DFT results

With HSE, we obtain for neutral cobalt on the zirconium site (14-fold site) in Zr6CoSe2 (space group P31m, no. 157) (27-atom cell) (remark: doubtful: the cells may be in different spin or electronic states, so their differences needn't come from the stated change) a density of states within about 0.4 eV of the Fermi level of 0.461 states/eV per atom.